sillimanite (Al₂SiO₅), Pt-on-Al substitution (6-fold site), 1 in 8
functional: r2SCAN+rVV10
substitution energy: 8.80 eV